- amorphous Ga-Zn oxide (Ga:Zn = 1:2), O atom (bonded to 1 Ga and 2 Zn; 3.34 Å from the defect) at an O vacancy (charge 0; the missing O was bonded to 1 Ga and 3 Zn; nearest metals Zn at 1.4 Å, Ga at 1.7 Å, Zn at 2.5 Å, Zn at 2.7 Å and Zn at 2.8 Å): HSE06 on r2SCAN geometries (remark: such values missed their lab check; a learned potential made the glass) quadrupole coupling C_Q of ¹⁷O 5.05 MHz
- amorphous Ti36Al54N10, melt-quenched, atoms at rest: LDA + Kubo-Greenwood on PBEsol geometries (remark: the same calculation in r2SCAN missed its lab check on glasses; a learned potential made the glass) residual resistivity 177 μΩ cm
- loss of one O atom from adsorbed MoO2F2 to the Mo(110) surface, leaving MoOF2* and O*, at an oxygen precoverage of 10.7 atoms per nm², slab cell with a surface area of 1.12 nm²: harmonic transition-state theory on RPBE//rev-vdW-DF2 (remark: the layer rearranges into a higher form than its reference, and a lower one may exist; the layer has a lower arrangement that the search missed; the barrier may be far too high, as the path may not begin at the reactant's lowest pose) log10 of the forward rate constant in s⁻¹ (200 °C) 0.4, log10 of the forward rate constant in s⁻¹ (300 °C) 2.5, log10 of the forward rate constant in s⁻¹ (400 °C) 4.1
- a free-standing (001) film of 6 cation layers cut from tetragonal (P42/nmc) Hf0.5Zr0.5O2, indexed on a 3.6 × 3.6 × 5.2 Å cell, Hf and Zr in alternate planes, at +1.5% biaxial strain, bare: r2SCAN+rVV10 (remark: not checked against measurements; it may have no barrier to the lower form; only metastable) mean bond length of O bound to 2 cations (at the surface) 2.02 Å, mean Bader charge of O bound to 2 cations (at the surface) -1.27 e, mean bond length of O bound to 3 cations (at the surface) 2.09 Å, mean Bader charge of O bound to 3 cations (at the surface) -1.32 e
- amorphous Si3N4 surface with 4.3 F/nm² and 4.3 NH/nm², etch step (*N)2(*NH)SiF + HF(g) + NH3(g) → (*N)(*NH)SiF2 + *NH + NH3(g) (HF breaking the Si-N back bond (to *N), with NH3 as the proton's relay), cleavage of the 1.84 Å bond of the Si initially coordinated by F at 1.59 Å and N at 1.69, 1.80 and 1.84 Å, cell area 1.16 nm²: RPBE//r2SCAN+rVV10 (remark: not checked against measurements; its edge-sharing tetrahedra may be unusually reactive; one patch of a glass that a learned potential made; one site of one small amorphous model; the surface is metastable, as it has a lower form) reaction energy (from the separated reactants to the separated products) -1.71 eV, reaction energy (from the separated reactants to the adsorbed products, before desorption) -1.77 eV, desorption energy of the gaseous product 0.06 eV
- polar Pca2₁ ZrO2 with cation-site fractions of 6.25% Y and 6.25% Nb, epitaxially strained to the (001) plane of the polar phase at +2% biaxial strain, in its own lowest-energy orientation, single Zr28Y2Nb2O64 SQS: HSE06 on r2SCAN+rVV10 geometries (remark: not checked against measurements) highest filled level relative to the polar Pca21 film's (aligned at the anions) -0.02 eV, lowest empty level relative to the polar Pca21 film's (aligned at the anions) 0.00 eV
- WCl5 adsorbed on hydroxylated m-HfO2(001), 7.6 bridging OH nm⁻², not dissociated, surface concentration 0.95E14 cm-2: ωB97M-V//r2SCAN+rVV10 (remark: not checked against measurements; a bond of the surface opens) adsorption energy (negative if bound) -2.98 eV
- IrCl3(ads) on C2H5-precovered Ir(111) with a C2H5 areal density of 4.8 × 10^14 cm⁻², slab cell with a surface area of 1.03 nm²: rev-vdW-DF2 (remark: this method missed its lab check on clean surfaces) adsorption energy (negative if bound) -3.68 eV